Simulation summary

InGaZnO4 quenched into the amorphous state at 3 K ps⁻¹, O atom (bonded to 3 Ga; 2.66 Å from the defect) at interstitial H (charge +1; as a hydroxyl; nearest metals Ga at 2.3 Å, Ga at 2.6 Å, In at 2.8 Å, In at 3.1 Å and In at 3.1 Å) by r2SCAN (remark: not checked against measurements; a learned potential made the glass; without the cell's charged background, about 0.2 eV higher per unit of positive charge; with the core hole its sign may differ) => initial-state O 1s core-level shift (CLS) from the mean O binding energy in the defect-free film 0.47 eV, O 1s binding energy shift in the initial-state approximation, relative to the same atom without the defect 0.14 eV
gas-phase dissociative electron attachment e⁻ + MoCl4(NCMe) → MoCl4⁻ + MeCN, NCMe: acetonitrile by PBE0-D3(BJ)//ωB97X-D3(BJ) (remark: not checked against measurements) => thermochemical threshold at 0 K -1.87 eV
4H-SiC (No. 186), substitutional Co on the Si site (CoSi), 4H polytype, hexagonal (h) Si site, charge -2, 3 unpaired electrons by r2SCAN + T-matrix (remark: not checked against measurements; the defect's scattering is probably a little low; a weak resonance can come from the cell's size; leaves out scattering by the defect's spin or reorientation) => resonance frequency for phonon scattering 5.8 THz
wurtzite GaN doped with 8.33% Gd on the cation sites, (0001) film at -2% biaxial strain, one quasi-random Ga44Gd4N48 cell by LDA (remark: not checked against measurements) => a-axis lattice constant 3.145 Å, c 5.251 Å
methylated amorphous SiO2 with 2.8 Si-CH3/nm² and 1.4 OH/nm² (model of SiOCH), reaction [C2H3O2]* + Hf(NMe2)4 → NMe2* + [C2H3O2]Hf(NMe2)3 (Hf(NMe2)4 = tetrakis(dimethylamido)hafnium) at a full inhibitor layer of acetic acid (bound by AcOH + OH* → C2H3O2* + H2O; 0.7 per nm²), 1.45 nm² cell by r2SCAN+rVV10 (remark: an unconfirmed saddle; one patch of a glass that a learned potential made; the slab may have a lower form) => r‡(Hf–O) for the reacting atoms 2.74 Å, r‡(N–Si) for the reacting atoms 2.51 Å, r‡(Hf–N) for the reacting atoms 2.15 Å, r‡(O–Si) for the reacting atoms 1.73 Å
SiH2N(C(CH3)(NCH3))(CH3)* + H* formation from SiH3N(C(CH3)(NCH3))(CH3)* on a (10-11)-oriented Ru surface by rev-vdW-DF2 (remark: this method missed its lab check; it probably has a faster way to split; no saddle, as the path falls straight to the products; a reactant or product has no intact minimum) => energy of the highest point on the proposed path relative to the gas-phase reactant -3.96 eV
m-ZrO2, H–Ca defect pair (H_{i}–Ca_{Zr}), charge -1, C1 symmetry, local vibrational mode: the 2nd highest of 2, a bend or wag of H across its bond to O by RPBE at r2SCAN's lattice => harmonic wavenumber 1209 cm^-1
bare Pt(111), C atom (in C9H9O3Ru; bonded to 2 H, C and Ru; C-C 1.43 Å, C-Ru 2.18 Å) of the adsorbed product of the step Ru(dmbd)(CO)3 → C9H9O3Ru* + H* (Ru(dmbd)(CO)3 dissociates at a C-H bond of one of the diene's methyls; dmbd = 2,3-dimethylbutadiene), coverage 0.94 per nm² by r2SCAN+rVV10 (remark: the program warned about the relaxation's electronic state; the product may have lower forms) => shortest C–H bond 1.08 Å, longest C–H bond 1.09 Å, vertical offset Δz from the highest non-H atom of the pre-adsorption surface 4.3 Å
OH/H-terminated Si(100)-(2×1) (one of each per dimer, all OH on the same side of the row) after replacement of 1.7 OH per nm² by F, recoil ejection of F from the surface, kick along the outward normal to the F atom, which has 1 F-Si bond to the surface and lies 0.66 Å below the highest atom, 1.18 nm² cell at 0 K by r2SCAN (remark: this method missed its lab check on differences between elements' cohesive energies) => neutral F removal energy at frozen geometry 5.79 eV
adsorbed TaH3 species on the N-terminated (10-11) facet of ε-phase TaN by rev-vdW-DF2 => net Bader charge of the adsorbate 0.20 e, ΔΦ_ads at an area of 1.12 nm² per adsorbate 0.49 eV, highest-frequency harmonic mode of the adsorbate 1713 cm^-1
gas-phase dissociative ionization e⁻ + InMe2(dmp) → InMe2 + dmp⁺ (rearranged) + 2 e⁻, dmp: 3-dimethylaminopropyl by ωB97M-V//ωB97X-D3(BJ) (remark: not checked against measurements) => thermochemical threshold at 0 K 8.22 eV
Sc(N(CH3)2)3 adsorbed on Al/Sc-terminated Al3Sc(111) by r2SCAN+rVV10//rev-vdW-DF2 (remark: the same calculation in rev-vdW-DF2 missed its lab check on binding energies) => G_ads (harmonic), 10 Pa, 200 °C -1.34 eV, G_ads (harmonic), 10 Pa, 300 °C -1.01 eV, G_ads (harmonic), 10 Pa, 400 °C -0.69 eV
reaction Al(iPr-amd)I2* → AlI2* + iPr-amd* on Al-terminated θ-CuAl2(001), iPr-amd: N,N'-diisopropylacetamidinate by rev-vdW-DF2 (remark: the saddle has no imaginary mode on a rigid slab; the surface itself rearranges; further bonds break past the saddle) => transition-state Al–N bond length for the bond being broken 3.31 Å, net adsorbate charge at the transition state from Bader analysis -2.52 e, zero-point energy correction to the forward activation energy -0.06 eV
amorphous In-Ga oxide (In:Ga = 1:1), In atom (neighbours O at 2.11, 2.12, 2.15, 2.16, 2.21 and 2.43 Å; nearest metal Ga at 2.94 Å; 4.99 Å from the defect) at an O vacancy (charge +1; the missing O was bonded to 1 In and 2 Ga; nearest metals Ga at 1.7 Å, In at 1.9 Å, Ga at 2.6 Å, Ga at 3.3 Å and In at 3.4 Å) by LAK on r2SCAN geometries (remark: a learned potential made the glass; this form is never the stable one in HSE06) => s-like net spin within the atom's PAW radius 0.002 electrons, p spin population ρp inside the atom's PAW sphere 0.001 electrons, d-projected spin population within the atomic PAW sphere 0.001 electrons
deformation-type (intrinsic) stacking fault on (111) in a random fcc Cu0.75Ag0.25 alloy, without segregation by RPBE on r2SCAN geometries (remark: the same calculation in r2SCAN missed its lab check) => areal fault energy 26.4 mJ/m²
H-covered Ni(111) surface (atomic H adlayer), 0.85 nm² cell by rev-vdW-DF2 (remark: not checked against measurements) => average formation energy per adsorbate at a coverage of 16.5 nm⁻², relative to gas-phase H2 -0.54 eV, average formation energy per adsorbate at a coverage of 18.9 nm⁻², relative to gas-phase H2 -0.53 eV, average formation energy per adsorbate at a coverage of 23.6 nm⁻², relative to gas-phase H2 -0.40 eV
Si0.5Ge0.5(100)-(2×1), with one Cl on each dimer atom, Si2H6 adsorbed, 1.22 nm² cell by HSE06-D3(BJ)//r2SCAN+rVV10 (remark: not checked against measurements; a lower, reacted state exists; one random arrangement of the alloy) => adsorption energy of the intact molecule, negative when bound -0.31 eV
bulk solid GeI4, molecular crystal, space group Pa-3, 8 formula units per primitive cell, hypothetical packing copied from the Si analogue by rev-vdW-DF2 (remark: this method missed its lab check on differences between like compounds; probably too high, as the crystal has no thermal expansion or disorder; the crystal's vibrations may need more k-points) => ΔS_sub(298 K, 1 bar) 160 J/(mol K)
gas-phase dissociative ionization e⁻ + Hacnac → CH3NHC(CH2)CHC(O)CH3⁺ (rearranged) + H + 2 e⁻, parent molecule: 4-methylamino-3-penten-2-one by B2GP-PLYP-D3(BJ)//ωB97X-D3(BJ) (remark: this method's mean absolute error is over its lab check's limit) => thermochemical threshold at 0 K 10.79 eV
LiCu2Sn intermetallic (No. 194), r2SCAN structure by r2SCAN + Boltzmann transport with a constant mean free path (remark: this method missed its lab check) => Hall carrier concentration nH at 295 K (from the magnitude of the mean RH) 2.51 ×10²² cm⁻³, Hall mobility at 295 K normalized to a 1 nm mean free path 1.85 cm²/(V s)
amorphous In2O3 (a-In2O3), O atom (bonded to 4 In at 2.15 to 2.37 Å), defect-free, quenched sample 4 by HSE06 on r2SCAN geometries (remark: such values missed their lab check; a learned potential made the glass) => ¹⁷O quadrupole coupling constant (C_Q) -1.77 MHz
aqueous [Ni(C2H8N2)(OH)(H2O)3]⁺ ion, octahedral, triplet, ligand bound by 2 amine N; ligand, in any protonation state: ethylenediamine by B3LYP-D4/C-PCM with no outer waters => O–H bond length for the most positively charged H 0.971 Å, zero-point vibrational energy 527.5 kJ/mol, number of atoms directly bonded to the nickel atom 6
β-Si3N4(0001) bearing 6.0 NH2 groups and 6.0 NH groups per nm², reaction N-H* + SiH2I2 → N-SiH2I* + HI (first ligand exchange), 1.50 nm² cell by RPBE//r2SCAN+rVV10 (remark: r2SCAN+rVV10 missed its lab check on barriers) => barrier height referenced to the adsorbed state 0.02 eV, apparent activation energy (TS relative to the separated reactants) 0.55 eV, backward barrier from the adsorbed products 0.27 eV, overall barrier height, largest energy difference between any state and a later, higher one, counting desorption 0.59 eV
gas-phase reaction SiI(CH3)3 → Si(CH2)(CH3)2 + HI by RPBE//ωB97M-V (remark: the same calculation in ωB97M-V missed its lab check on main-group barriers; the saddle lies below the separated products) => ΔH‡(298 K), single step 252.7 kJ/mol
oxygen interstitial (O_i) in a-In-Ga-Zn-O with In:Ga:Zn = 3:1:1, at a site where it rests at charge 0 as a peroxide ion, with O bonded to Zn at 1.97 Å, Ga at 2.04 Å, and O bonded to In at 2.09 Å, In at 2.19 Å, Fermi level at the conduction band minimum, against ½O2 by DD-PBE0 (remark: a learned potential made the glass; not checked against measurements, and a related check on crystals missed; one site in one model) => defect formation energy, q = 0 0.59 eV, defect formation energy, q = -2 -0.82 eV
ferroelectric orthorhombic HfO2, Pd at an interstitial site (Pd_{i}), in the growth that favours it most, with chemical potentials relative to the elements of 0 eV for Pd by r2SCAN with HSE06 band edges (remark: a lower state may be missing; an unsure finite-size correction; not checked against measurements) => defect formation energy ΔHD,q (q = +4, EF = EV) -2.13 eV
a-Al2O3 (7.2 OH/nm²), full inhibitor layer of 1,2-ethanedithiol (bound by ethanedithiol + OH* → C2H5S2* + H2O), 1.11 nm² cell, 2.7 molecules per nm² by optB88-vdW//r2SCAN+rVV10 (remark: r2SCAN+rVV10 missed its lab check on layers' densities and losses; one patch of a glass that a learned potential made; the full layer is unfavourable at 200 °C and 100 Pa; the slab has a lower form) => mean ΔE_rxn per molecule -0.22 eV, reaction energy of putting back the most weakly held molecule 0.05 eV
an isolated pair of neutral Mg and Cs atoms, lowest electronic state found, relative to the separate atoms by scalar-relativistic Hartree-Fock (remark: not checked against measurements) => energy relative to the separated atoms at R = 1.8 Å 11.91 eV, energy relative to the separated atoms at R = 2 Å 7.300 eV, energy relative to the separated atoms at R = 2.2 Å 4.803 eV, energy relative to the separated atoms at R = 2.4 Å 3.277 eV, energy relative to the separated atoms at R = 2.6 Å 2.296 eV, energy relative to the separated atoms at R = 2.8 Å 1.643 eV
non-crystalline In–Ga–Zn oxide with [In]:[Ga]:[Zn] = 3:2:1, Zn atom (bonded to 4 O at 1.94 to 2.20 Å), defect-free, quenched sample 2 by HSE06 on r2SCAN geometries (remark: such values missed their lab check; a learned potential made the glass) => C_Q (e²qQ/h) of ⁶⁷Zn 24.9 MHz
(110) face of bare molybdenum, ordered monolayer of the thiol C4H10S (R-SH → RS* + ½ H2, R = butyl), 3.58 molecules per nm², 1 per cell by optB88-vdW on rev-vdW-DF2 geometries (remark: not checked against measurements) => energy of reaction per attached molecule starting from the unfunctionalised substrate and the gas (negative if downhill) -2.84 eV
non-crystalline In–Ga–Zn oxide with [In]:[Ga]:[Zn] = 5:1:3, O atom (of a hydroxyl; neighbours In at 2.21 Å (which has 6 O), In at 2.33 Å (6 O), In at 2.44 Å (5 O); H at 1.005 Å; 1.01 Å from the defect) at interstitial H (charge +1; as a hydroxyl; nearest metals In at 2.5 Å, In at 2.6 Å, In at 2.7 Å, In at 2.7 Å and In at 3.0 Å) by r2SCAN (remark: such values missed their lab check; a learned potential made the glass) => ¹⁷O quadrupole coupling constant (C_Q) -3.75 MHz, η (EFG) 0.47
dissociation of adsorbed CH3CH2CH2 into adsorbed CH3CH2CH and H on Co(0001) by optB88-vdW//rev-vdW-DF2 (remark: not checked against measurements) => ΔE_rxn (species adsorbed separately) -0.13 eV